First-principles data

formula; space group; case; theory; ionization potential [eV]
NaCN phase III; -; (111) slab, outermost layer N, subsurface Na, from the bulk band edges; DFT-HSE06; 7.86
Cd3Te2Se; Cc; (010) slab, outermost layer Cd2TeSe, subsurface Cd2TeSe, from the bulk band edges; r2SCAN+rVV10; 5.65
C3H5LiO4; P2_1/c; (010) slab, outermost layer H, subsurface O, from the bulk band edges; DFT-HSE06; 7.45
Mg2Te3O8; C2/c; (100) surface, ending in O over Te, from the bulk band edges; DFT-r2SCAN; 6.18
Ga2MgO4; P4_122; (100) slab, outermost layer a half layer of Ga2O4, subsurface MgGa3O4, from the bulk band edges; DFT-r2SCAN; 7.83
Cd8Te7Se; F-43m; (110) slab, outermost layer a half layer of Cd4Te4, subsurface Cd4Te3Se, from the bulk band edges; DFT-HSE06; 5.91
LiK3P2O7; C222_1; (010) slab, outermost layer Li, subsurface a half layer of K and 2 O, from the bulk band edges; DFT-HSE06; 5.81
Y3SbO7; Cmcm; (011) surface, ending in O over 2 O, from the bulk band edges; DFT-HSE06; 7.14
InTeS; P2_1/c; (010) slab, outermost layer InTe, subsurface 2 S, from the bulk band edges; DFT-HSE06; 5.05
BiCa4NTe; Cmcm; (101) slab, outermost layer BiCa4NTe, subsurface BiCa4NTe, from the bulk band edges; r2SCAN+rVV10; 3.62
Ge2SiS4; P21/c; (100) surface, ending in Ge over S, from the bulk band edges; DFT-HSE06; 6.06
Ta3GdO9; P2_1/m; (10-2) slab, outermost layer 2 O, subsurface 2 O and O, from the bulk band edges; DFT-r2SCAN; 7.89